Computed values

crystal & space group & functional & remark & result \\
\hline
monoclinic Cu2FeF6 & P21/c & r2SCAN+U & - & largest atomic moment 3.45 μB; magnetisation 0.00 T; lead of parallel spins over the best other order -15 meV per magnetic atom \\
tetragonal LaCo9Si4 & I4/mcm & r2SCAN & - & largest atomic moment 1.66 μB; magnetisation 0.68 T; size of the spin polarisation at Fermi level 45 %; lead of parallel spins over the best other order 21 meV per magnetic atom \\
A15 V3Si & Pm-3n & r2SCAN & the magnetic order is undecided & largest atomic moment 0.18 μB; magnetisation 0.17 T; size of the spin polarisation at Fermi level 32 %; lead of parallel spins over the best other order 4 meV per magnetic atom \\
Ru2AgP3 & Pm & r2SCAN+rVV10 & the magnetic order is undecided & largest atomic moment 0.25 μB; magnetisation 0.00 T; size of the spin polarisation at Fermi level 1 %; lead of parallel spins over the best other order 3 meV per magnetic atom \\
monoclinic CaFeRuO4 & P21/c & r2SCAN+U & - & largest atomic moment 3.89 μB; magnetisation 0.00 T; lead of parallel spins over the best other order -32 meV per magnetic atom \\
cubic FePdPt6 & Fm-3m & r2SCAN & - & largest atomic moment 3.59 μB; magnetisation 0.57 T; size of the spin polarisation at Fermi level 31 %; lead of parallel spins over the best other order 60 meV per magnetic atom \\
tetragonal K3Na2Sr3Nb4Mo4O24 & P4/mmm & r2SCAN & - & largest atomic moment 0.67 μB; magnetisation 0.01 T; size of the spin polarisation at Fermi level 6 %; lead of parallel spins over the best other order -55 meV per magnetic atom \\
NiSc3O6 & Ibca & r2SCAN+U & the magnetic order is undecided & largest atomic moment 1.04 μB; magnetisation 0.00 T; lead of parallel spins over the best other order 0.0 meV per magnetic atom \\